DFT results

1. MnO(SO4) in Pnma: r²SCAN+U ρ_calc 3.66 g/cc
2. hexagonal Hf3GeC2 in P63/mmc: DFT (r2SCAN) ρ_calc 11.87 g/cc, formation energy ΔE_cp relative to the most competing phases -8 meV per atom, E_coh per atom 7.35 eV atom⁻¹, total density of states (TDOS) at E_F 0.25 per eV per atom
3. orthorhombic Ca2Fe2O5 (calcium iron oxide) in Ima2: r²SCAN+U ρ_calc 4.04 g/cc, formation energy ΔE_cp relative to the most competing phases -33 meV per atom [measured: Ca2Fe2O5 (orthorhombic, Pnma): density = 4026 kg/m³ (X-ray density)]
4. monoclinic LiMg3MoO5 (lithium magnesium molybdenum oxide) in P2: r²SCAN+U ρ_calc 4.37 g/cc, formation energy ΔE_cp relative to the most competing phases 51 meV per atom
5. tetragonal Fe2BrF5 in P4/nbm: r²SCAN+U+rVV10 ρ_calc 3.77 g/cc, formation energy ΔE_cp relative to the most competing phases 56 meV per atom
6. Li4Ba3As4 in Immm: DFT-PBE ρ_calc 4.56 g/cc, E_coh per atom 3.13 eV atom⁻¹, total density of states (TDOS) at E_F 0.04 per eV per atom
7. cherepanovite (RhAs): DFT-PBE ρ_calc 9.27 g/cc, formation energy ΔE_cp relative to the most competing phases 6 meV per atom, E_coh per atom 4.82 eV atom⁻¹, total density of states (TDOS) at E_F 0.51 per eV per atom [measured: density = 9.72 g/cm³ (cherepanovite)]
8. La2MoO6 in C2/m: DFT (r2SCAN) ρ_calc 6.02 g/cc, formation energy ΔE_cp relative to the most competing phases 51 meV per atom, E_coh per atom 6.52 eV atom⁻¹
9. monoclinic CaMnTc2O6 (calcium manganese technetium oxide) in P21/m: r²SCAN+U ρ_calc 5.74 g/cc, formation energy ΔE_cp relative to the most competing phases 11 meV per atom
10. monoclinic CoI2 (cobalt iodide) in C2: r²SCAN+U ρ_calc 2.54 g/cc, formation energy ΔE_cp relative to the most competing phases 19 meV per atom [measured: CoI2 (alpha, P-3m1): density = 5.584 g/cm³ (298 K)]
11. tetragonal Ti-Co-Ni compound Ti4CoNi in P4/mmm: DFT (r2SCAN) ρ_calc 5.93 g/cc, formation energy ΔE_cp relative to the most competing phases 9 meV per atom, E_coh per atom 4.95 eV atom⁻¹, total density of states (TDOS) at E_F 0.73 per eV per atom
12. TlIn3Se4 in I422: DFT (r2SCAN) ρ_calc 6.28 g/cc, formation energy ΔE_cp relative to the most competing phases 58 meV per atom, E_coh per atom 3.04 eV atom⁻¹
13. trigonal Cs3Lu2Cl9 (cesium lutetium chloride) in P-3m1: DFT-PBE ρ_calc 3.73 g/cc, formation energy ΔE_cp relative to the most competing phases 16 meV per atom, E_coh per atom 3.89 eV atom⁻¹
14. tetragonal VGa2La2O7F in P4bm: r²SCAN+U ρ_calc 5.16 g/cc
15. hexagonal Ru3Zr3SiAs2 in P-62m: DFT (r2SCAN) ρ_calc 8.61 g/cc, E_coh per atom 6.18 eV atom⁻¹, total density of states (TDOS) at E_F 0.57 per eV per atom
16. Mn2FeRh3Si2 in R3m: DFT (r2SCAN) ρ_calc 8.75 g/cc, formation energy ΔE_cp relative to the most competing phases 45 meV per atom, E_coh per atom 5.20 eV atom⁻¹, total density of states (TDOS) at E_F 0.23 per eV per atom